| Formula | Symmetry | System | Theory | Mean nearest-neighbour (NN) spacing [Å] | Height difference between the highest and lowest nuclei in the film [Å] | Shortest interatomic distance d_min [Å] |
|---|---|---|---|---|---|---|
| MoPt6Ni5 | Immm | (001) surface, 5.7 Å film | DFT-PBEsol | 2.556 | 3.730 | 2.526 |